Simulation summary

1. Ru2ScSi2 (space group I4/mmm, No. 139): r2SCAN+rVV10 highest nuclear quadrupole resonance frequency of ⁴⁵Sc 4.72 MHz